ωB97X-D3(BJ) predicts that gaseous AlCl(OH2)⁻ (doublet, in loosely held pieces, anion of: aquachloroaluminium) has a Al-Cl distance of 2.301 Å and a Al-O distance of 3.651 Å.

PBE0-D3(BJ) predicts that gaseous AlCl2(SMe) has a Al-Cl distance (centre to ligand) of 2.077 Å, a Al-S distance (centre to ligand) of 2.150 Å, an intrinsic atomic orbital charge on the central Al of 0.93 e and a Bader charge on the central Al of 2.34 e.

ωB97X-D3(BJ) gives gaseous AlCl (name: aluminium monochloride) a Al-Cl distance of 2.139 Å.

ωB97X-V gives the WOCl4 + AlH3 → WH(O)Cl3 + AlH2Cl TS (ligand exchange, gas phase) (S = 0 pathway, step 2 of 2) a Al-Cl distance (bond that the reaction forms) of 2.22 Å and a Al-Cl Mayer bond order (bond that the reaction forms) of 0.79.

ωB97X-D3(BJ) predicts that the reactant complex of the gas-phase ligand exchange Co(tmeda)Cl2 + AlH3 → CoH(tmeda)Cl + AlH2Cl (quartet; tmeda: tetramethylethylenediamine) has a Al-Cl distance (bond that the reaction forms) of 2.35 Å and a Al-Cl Mayer bond order (bond that the reaction forms) of 0.56.

ωB97X-D3(BJ) predicts that the product complex of the gas-phase protolysis Al(CH3)2Cl + HI → Al(CH3)2I + HCl (singlet) has a Al-Cl distance (bond that the reaction breaks) of 2.63 Å, a Al-Cl Mayer bond order (bond that the reaction breaks) of 0.32, a H-I distance (bond that the reaction breaks) of 2.82 Å, a H-I Mayer bond order (bond that the reaction breaks) of 0.05, a Al-I distance (bond that the reaction forms) of 2.52 Å and a Al-I Mayer bond order (bond that the reaction forms) of 0.98.

ωB97X-D3(BJ) gives the RuCl2(CO)3 + AlH3 → RuHCl(CO)3 + AlH2Cl TS (ligand exchange, gas phase) (S = 0 pathway, step 2 of 2) a Al-Cl distance (bond that the reaction forms) of 2.25 Å and a Al-Cl Mayer bond order (bond that the reaction forms) of 0.69.

ωB97X-D3(BJ) gives gaseous AlCl(NEtMe)⁻ (singlet, anion of: chloro(ethylmethylamido)aluminium) a Al-Cl distance of 2.311 Å, a Al-N distance of 1.864 Å and a Cl-Al-N angle of 98 degrees.

ωB97X-D3(BJ) gives the ligand redistribution Al(CH3)2Cl(g) + SiH2Cl2(g) → Al(CH3)Cl2(g) + SiH2ClCH3(g) a Al-Cl distance (new bond in the first product) of 2.09 Å, a Al-Cl Mayer bond order (new bond in the first product) of 1.21, a Hirshfeld charge on the Al in the first product of 0.56 e, a Si-C distance (new bond in the second product) of 1.86 Å, a Si-C Mayer bond order (new bond in the second product) of 1.13 and a Hirshfeld charge on the Si in the second product of 0.35 e.

PBE0-D3(BJ) predicts that gaseous AlCl3(py) (py: pyridine) has a Al-Cl distance (centre to ligand) of 2.116 Å, a Al-N distance (centre to ligand) of 1.979 Å, an intrinsic atomic orbital charge on the central Al of 0.97 e and a Bader charge on the central Al of 2.44 e.

ωB97X-D3(BJ) gives an intermediate formed when AlCl3 undergoes gas-phase ligand exchange with AlH(CH3)2 to yield AlHCl2 and Al(CH3)2Cl (in the singlet state, with the new bonds and those yet to be cleaved) a Al-Cl distance (bond that the reaction breaks) of 2.23 Å, a Al-Cl Mayer bond order (bond that the reaction breaks) of 0.74, a Al-H distance (bond that the reaction breaks) of 1.76 Å, a Al-H Mayer bond order (bond that the reaction breaks) of 0.41, a Al-H distance (bond that the reaction forms) of 1.67 Å and a Al-H Mayer bond order (bond that the reaction forms) of 0.53.

ωB97X-D3(BJ) gives gaseous AlCl(OH)⁺ (singlet, cation of: chloro(hydroxo)aluminium) a Al-Cl distance of 1.994 Å, a Al-O distance of 1.590 Å and a Cl-Al-O angle of 179 degrees.

ωB97X-D3(BJ) gives the saddle point for the gas-phase AlCl3 + SiH2Cl2 → Al(SiHCl2)Cl2 + HCl silylation reaction (on the singlet potential energy surface) a Al-Cl distance (breaking bond) of 2.31 Å, a Al-Cl Mayer bond order (breaking bond) of 0.68, a H-Si distance (breaking bond) of 2.02 Å, a H-Si Mayer bond order (breaking bond) of 0.23, a Al-Si distance (forming bond) of 2.54 Å and a Al-Si Mayer bond order (forming bond) of 0.61.

ωB97X-D3(BJ) predicts that the MoOCl4 + AlH(CH3)2 → MoH(O)Cl3 + Al(CH3)2Cl TS (ligand exchange, gas phase) (S = 0 pathway, step 2 of 2) has a Al-Cl distance (bond that the reaction forms) of 2.18 Å and a Al-Cl Mayer bond order (bond that the reaction forms) of 0.86.

ωB97X-D3(BJ) gives the reactant complex of the gas-phase ligand exchange ScCl3 + AlH(CH3)2 → ScHCl2 + Al(CH3)2Cl (singlet) a Al-Cl distance (bond that the reaction forms) of 2.34 Å and a Al-Cl Mayer bond order (bond that the reaction forms) of 0.53.

PBE0-D3(BJ) predicts that gaseous AlCl2(NEt2) has a Al-Cl distance (centre to ligand) of 2.085 Å, a Al-N distance (centre to ligand) of 1.752 Å, an intrinsic atomic orbital charge on the central Al of 1.07 e and a Bader charge on the central Al of 2.40 e.

ωB97X-D3(BJ) predicts that the bimolecular gas-phase insertion step SiH2 + AlCl3 → Al(SiH2Cl)Cl2 has a Al-Cl distance (reacting bond in the first reactant) of 2.07 Å, a Al-Cl Mayer bond order (reacting bond in the first reactant) of 1.27 and a Hirshfeld charge on the Al in the first reactant of 0.54 e.

ωB97X-D3(BJ) predicts that the product complex of the gas-phase ligand exchange SiH2Cl2 + AlI3 → SiH2ClI + AlClI2 (singlet) has a Al-Cl distance (bond that the reaction forms) of 2.12 Å and a Al-Cl Mayer bond order (bond that the reaction forms) of 1.12.

ωB97X-D3(BJ) predicts that gaseous AlCl2(OPh) (name: dichloro(phenoxo)aluminium) has a Al-Cl distance (center to ligand) of 2.068 Å, a Al-O distance of 1.670 Å, a Cl-Al-Cl angle of 119 degrees, a smallest Cl-Al-O angle of 118 degrees and a largest Cl-Al-O angle of 123 degrees.

ωB97X-D3(BJ) predicts that the pre-reaction adduct in the vapor-phase ligand substitution AlCl3 + SiH3N(CH3)2 → Al(N(CH3)2)Cl2 + SiH3Cl (calculated as a singlet) has a Al-Cl distance (bond that the reaction breaks) of 2.12 Å, a Al-Cl Mayer bond order (bond that the reaction breaks) of 1.10, a Si-N distance (bond that the reaction breaks) of 1.81 Å, a Si-N Mayer bond order (bond that the reaction breaks) of 0.85, a Al-N distance (bond that the reaction forms) of 1.98 Å and a Al-N Mayer bond order (bond that the reaction forms) of 0.62.

ωB97X-D3(BJ) predicts that the product adduct in the gas-phase ligand-exchange reaction of TiCl4 with AlH3 to give TiHCl3 and AlH2Cl (calculated as a singlet) has a Al-Cl distance (bond that the reaction forms) of 2.09 Å and a Al-Cl Mayer bond order (bond that the reaction forms) of 1.19.

ωB97X-D3(BJ) predicts that the ligand redistribution CrO2Cl2(g) + Al(CH3)3(g) → CrO2(CH3)Cl(g) + Al(CH3)2Cl(g) has a Al-Cl distance (new bond in the second product) of 2.11 Å, a Al-Cl Mayer bond order (new bond in the second product) of 1.14 and a Hirshfeld charge on the Al in the second product of 0.58 e.

ωB97X-D3(BJ) predicts that the product adduct in the gas-phase ligand-exchange reaction of Al(CH3)2Cl with Si2H6 to give AlH(CH3)2 and SiH3SiH2Cl (calculated as a singlet) has a Al-Cl distance (bond that the reaction breaks) of 2.51 Å, a Al-Cl Mayer bond order (bond that the reaction breaks) of 0.34, a Si-H distance (bond that the reaction breaks) of 2.63 Å, a Si-H Mayer bond order (bond that the reaction breaks) of 0.05, a Al-H distance (bond that the reaction forms) of 1.61 Å and a Al-H Mayer bond order (bond that the reaction forms) of 0.82.

ωB97X-D3(BJ) predicts that the product adduct in the gas-phase ligand-exchange reaction of GeCl4 with AlH(CH3)2 to give GeHCl3 and Al(CH3)2Cl (calculated as a singlet) has a Al-Cl distance (bond that the reaction forms) of 2.15 Å and a Al-Cl Mayer bond order (bond that the reaction forms) of 0.98.

ωB97X-D3(BJ) predicts that the product complex of the gas-phase ligand exchange ZnCl2 + AlI3 → ZnClI + AlClI2 (singlet) has a Al-Cl distance (bond that the reaction forms) of 2.18 Å and a Al-Cl Mayer bond order (bond that the reaction forms) of 0.86.

ωB97X-D3(BJ) predicts that gaseous AlCl2(OH)⁺ (doublet, cation of: dichloro(hydroxo)aluminium) has a Al-Cl distance (center to ligand) of 2.121 Å, a Al-O distance of 1.613 Å, a Cl-Al-Cl angle of 80 degrees, a smallest Cl-Al-O angle of 136 degrees and a largest Cl-Al-O angle of 145 degrees.

ωB97X-D3(BJ) gives the reactant complex of the gas-phase protolysis Al(CH3)2Cl + HCOOH → Al(HCOO)(CH3)2 + HCl (singlet) a Al-Cl distance (bond that the reaction breaks) of 2.22 Å, a Al-Cl Mayer bond order (bond that the reaction breaks) of 0.83, a H-O distance (bond that the reaction breaks) of 1.01 Å, a H-O Mayer bond order (bond that the reaction breaks) of 0.83, a Al-O distance (bond that the reaction forms) of 1.94 Å and a Al-O Mayer bond order (bond that the reaction forms) of 0.50.

ωB97X-D3(BJ) predicts that gaseous AlCl(NMe2)2⁺ (doublet, cation of: chlorobis(dimethylamido)aluminium) has a Al-Cl distance of 2.052 Å, a shortest Al-N distance (center to ligand) of 1.730 Å, a longest Al-N distance (center to ligand) of 1.919 Å, a smallest Cl-Al-N angle of 110 degrees, a largest Cl-Al-N angle of 134 degrees and a N-Al-N angle of 117 degrees.

PBE0-D3(BJ) gives gaseous AlHCl2 a Al-Cl distance (centre to ligand) of 2.081 Å, a Al-H distance (centre to ligand) of 1.561 Å, an intrinsic atomic orbital charge on the central Al of 0.96 e and a Bader charge on the central Al of 2.33 e.

ωB97X-D3(BJ) gives gaseous AlCl2(OSiMe3)⁻ (doublet, anion of: dichloro(trimethylsiloxo)aluminium) a Al-Cl distance (center to ligand) of 2.206 Å, a Al-O distance of 1.740 Å, a Cl-Al-Cl angle of 106 degrees, a smallest Cl-Al-O angle of 107 degrees and a largest Cl-Al-O angle of 108 degrees.

ωB97X-D3(BJ) predicts that the gas-phase abstraction AlCl3 + SiCl3 → AlCl2 + SiCl4 has a Al-Cl distance (reacting bond in the first reactant) of 2.07 Å, a Al-Cl Mayer bond order (reacting bond in the first reactant) of 1.27 and a Hirshfeld charge on the Al in the first reactant of 0.54 e.